Simulation summary

formula & system & method & B-Cl internuclear distance for the bond formed in going from reactants to products [Å] & boron-chlorine bond order from Mayer analysis for the bond that the reaction forms \\
\hline
entrance-channel complex of the gas-phase WH$_{2}$(O)Cl$_{2}$ + BH$_{3}$ → WH$_{3}$(O)Cl + BH$_{2}$Cl exchange reaction & S = 0 & ωB97X-D3(BJ) & 3.38 & 0.00 \\